Calculated properties

ωB97M-V//r²SCAN+rVV10 predicts that the reaction Si-H* + BuSH → Si-SBu* + H2 (BuSH = butanethiol) on (0001)-oriented β-Si3N4 surface exposing 6.0 Si-H sites/nm² and 6.0 NH sites/nm² (surface cell area 1.50 nm²) (remark: r2SCAN+rVV10 missed its lab check on barriers) has an E_a from the adsorbed state of 2.31 eV and a transition-state energy referenced to the reactants at infinite separation of 1.68 eV.

HSE06-D3(BJ)//r²SCAN+rVV10 predicts that the etch step (*Si)2(*SiH)CF + HF(g) → (*Si)(*SiH)CHF + *SiF (HF breaking the C-Si back bond; C in place of the reacting Si atom) on (2×1)-reconstructed Si(100) surface with each dimer atom capped by a single H (cell area 1.18 nm²) (remark: r2SCAN+rVV10 missed its lab check on barriers) has an energy barrier from the adsorbed reactants to the transition state of 1.84 eV, a ΔE‡ measured from the separated reactants of 1.51 eV and an E_a (reverse) of 2.31 eV.

optB88-vdW//r²SCAN+rVV10 gives the reaction BuCCH → C6H9* + H* (by C-H scission; BuCCH = 1-hexyne) on bare Ru(0001) slab (surface cell area 1.01 nm²) (remark: r2SCAN+rVV10 missed its lab check on barriers) an E_a from the adsorbed state of 0.69 eV and a transition-state energy referenced to the reactants at infinite separation of -2.50 eV.

r²SCAN+rVV10 predicts that the etch step *Al + *OH + HF(g) → *Al-F + H2O(g) (HF turning OH into H2O) on AlN(0001) with a mixed termination of 75% Al–OH and 25% Al–H2O (1.00 nm² supercell) (remark: not checked against measurements; other bonds change too; the polar slab has an unscreened field; the surface is metastable, as it has a lower form) has an intrinsic activation energy (relative to the adsorbed reactant) of 0.59 eV.

HSE06-D3(BJ)//r²SCAN+rVV10 predicts that the reaction O-SiHCl2* + H → O-SiHCl* + HCl (ligand's removal by a hydrogen atom; following O-H* + SiHCl3 → O-SiHCl2* + HCl; the grafted Si is bonded to one O of the surface) on α-cristobalite SiO2(101) surface with 4.9 single silanol groups/nm² (cell area 1.63 nm²) (remark: not checked against measurements) has an E_a (from the adsorbed state) of 0.72 eV, an E(TS) − E(separated reactants) of 0.70 eV, a backward activation energy from the adsorbed product complex of 0.71 eV and an overall activation energy (maximum energy increase from any state to any later state, including desorption) of 0.72 eV.

HSE06-D3(BJ)//r²SCAN+rVV10 gives the reaction Hthd → thd* + H* (by O-H scission; Hthd = 2,2,6,6-tetramethyl-3,5-heptanedione (enol)) on a-Al2O3 with an OH site density of 7.2 sites/nm² (surface cell area 2.22 nm²) (remark: r2SCAN+rVV10 missed its lab check on barriers; one patch of a glass that a learned potential made; the slab has a lower form) an E_a from the adsorbed state of 0.81 eV and a transition-state energy referenced to the reactants at infinite separation of -0.66 eV.

HSE06-D3(BJ)//r²SCAN+rVV10 gives the reaction GeH4 → GeH3* + H* (with the H going to the surface's N or O, opening one of the surface's Si-N bonds) on amorphous Si2N2O (1.7 NH2/nm², 3.4 OH/nm², 3.4 NH/nm²) (surface cell area 1.18 nm²) (remark: r2SCAN+rVV10 missed its lab check on barriers; an unconfirmed saddle; its edge-sharing tetrahedra may be unusually reactive; one patch of a glass that a learned potential made; the slab has a lower form) an E_a from the adsorbed state of 1.75 eV and a transition-state energy referenced to the reactants at infinite separation of 1.40 eV.

HSE06-D3(BJ)//r²SCAN+rVV10 predicts that the reaction O-H* + ZnEt2 → O-ZnEt* + C2H6 (first ligand exchange) on hydroxylated HfO2 (monoclinic) (001), 7.6 bridging OH/nm^2 (1.06 nm² supercell) (remark: r2SCAN+rVV10 missed its lab check on barriers) has an activation barrier from the adsorbed state of 0.59 eV, an apparent barrier referenced to separated reactants of -0.61 eV, a backward barrier from the adsorbed products of 1.90 eV and an overall activation energy, largest rise from any state to a later one, with desorption included of 0.59 eV.

rev-vdW-DF2//r²SCAN+rVV10 gives the reaction Ga(CH3)3(g) → Ga(CH3)2* + CH3* (dissociative adsorption; Ga(CH3)2 goes to the N atom and CH3 to the In atom) at two bonded surface atoms (bare In and bare N) on clean InN (10-10) facet (1.61 nm² supercell) (remark: r2SCAN+rVV10 missed its lab check on barriers) an activation barrier from the adsorbed state of 0.07 eV, an apparent barrier referenced to separated reactants of -1.45 eV and an energy barrier of the reverse step of 0.81 eV.

optB88-vdW//r²SCAN+rVV10 predicts that the reaction [C4H9S]* + TiCl4 → Cl* + [C4H9S]TiCl3 at a full inhibitor layer of butanethiol (bound by BuSH → C4H9S* + ½ H2; 5.6 per nm²), less one molecule per cell, on clean TiN(100) (surface cell area 1.78 nm²) (remark: not checked against measurements; from a constrained structure, not a true saddle; its electronic state is in doubt; the reference layer relaxed to a lower form) has an E_a from the adsorbed state of 1.15 eV.

rev-vdW-DF2//r²SCAN+rVV10 gives the reaction O-H* + O-GaMe2* → (O)2GaMe* + CH4 (later ligand exchange; following O-H* + GaMe3 → O-GaMe2* + CH4; the grafted Ga is bonded to one O and one OH of the surface) on hydroxylated rutile SnO2(110) at terminal and bridging OH coverages of 4.7 and 4.7 per nm² (1.29 nm² supercell) (remark: r2SCAN+rVV10 missed its lab check on barriers; other bonds change too; sensitive to the slab's thickness) an activation energy E_a of 1.22 eV and a backward barrier from the adsorbed products of 0.62 eV.

RPBE//r²SCAN+rVV10 gives the etch step *PtCl2 + *Cl → PtCl3(g) (the Pt is an adatom, and takes Cl from the terrace) on Pt(111) bearing 0.9 terrace Cl per nm² (1.07 nm² supercell) (remark: not checked against measurements; a higher saddle may lie on the way; its electronic state is in doubt) an energy barrier of 0.40 eV and a backward barrier from the adsorbed product state of 0.80 eV.

rev-vdW-DF2//r²SCAN+rVV10 predicts that the reaction SiH3Cl(g) → SiH2Cl* + H* (dissociative adsorption) at two bonded surface atoms (bare Ge and bare Ge) on H-covered Ge(110) surface, apart from the reacting sites (1.36 nm² supercell) (remark: r2SCAN+rVV10 missed its lab check on barriers) has an activation barrier from the adsorbed state of 0.75 eV, an apparent barrier referenced to separated reactants of 0.46 eV, an energy barrier of the reverse step of 1.72 eV and an overall energy barrier (largest rise from any state to a later one) of 0.75 eV.

r²SCAN+rVV10 gives the reaction Ge-H* + GeH4 → Ge-GeH3* + H2 on H-covered Si0.5Ge0.5(100)-(2×1) in which both atoms of every dimer carry one H each (surface cell area 1.22 nm²) (remark: this method missed its lab check on barriers; one random arrangement of the alloy) an E_a from the adsorbed state of 2.04 eV and a transition-state energy referenced to the reactants at infinite separation of 1.83 eV.

HSE06-D3(BJ)//r²SCAN+rVV10 predicts that the reaction OH* + AcOH → OAc* + H2O (AcOH = acetic acid) on amorphous MoO3 with 4.1 OH per nm² (a model of molybdenum's native oxide) (1.46 nm² cell) (remark: r2SCAN+rVV10 missed its lab check on barriers; a lower path may exist; one patch of a glass that a learned potential made) has an E_a from the adsorbed state of 0.62 eV and a transition-state energy referenced to the reactants at infinite separation of -0.30 eV.

r²SCAN+rVV10 gives the reaction Mo(CO)6 → MoC6O6* (in which its C bonds to the surface's O) on hydroxylated ZrO2(-111) in the monoclinic phase, with 4.5 bridging OH/nm² (surface cell area 1.33 nm²) (remark: this method missed its lab check on barriers) an E_a from the adsorbed state of 0.81 eV and a transition-state energy referenced to the reactants at infinite separation of 0.10 eV.